DFT results

When defect chalcopyrite cadmium thiogallate (I-4, tetragonal) is calculated with an optimally tuned hybrid (PBE-based), the tuned fraction of short-range exact exchange is 29.3 % and the ⟨r²⟩ − ⟨r⟩² of the Wannier function used for tuning is 2.53 Å².
We ran HSEsol on the rubidium platinum bromide Rb2PtBr5 (P4/mmm, tetragonal) and found that its average volume per atom is 34.8 A^3/atom.
When the manganese rhodium arsenide Mn2Rh3As (P-3m1, trigonal) is calculated with r2SCAN, the magnetic moment per atom is 1.67 μ_B/atom.
When CNSeI (Pnma, orthorhombic) is calculated with r2SCAN, the calculated bandgap energy is 1.72 eV.
We ran r2SCAN on Sc3B2N4 (P-1, triclinic) and found that its magnetic moment per atom is 0.00 μ_B/atom.
When the magnesium zinc oxide MgZnO2 (P3m1, trigonal) is calculated with r2SCAN, the density ρ is 4.73 g/cm³ and the atomization energy per atom is 4.43 eV per atom.
We ran PBEsol+DMFT at 600 K with a fixed double counting, paramagnetic on the lanthanum cobalt silicide LaCoSi (P4/nmm, tetragonal) (double counting: fixed, kelvin: 600) and found that its calculated paramagnetic-phase band gap from dynamical mean-field theory is 0.0 eV, its DMFT mass enhancement is 1.6, its γ per formula unit (DMFT) is 11.6 mJ/(mol K²), its DMFT long-time local moment along one axis in the paramagnetic state, maximum over sites is 0.3 μB and its largest instantaneous local magnetic moment along one axis from DMFT is 1.43 μB.
We ran r2SCAN on NaGa4 (I4/mmm) and found that its orientationally averaged coefficient of linear thermal expansion α_L at room temperature from fully quasiharmonic r²SCAN calculations is 23.8 ppm/°C and its r²SCAN percentage of the remaining modes' thermal expansion offset at room temperature by modes that stiffen with increasing volume is 0.0 %.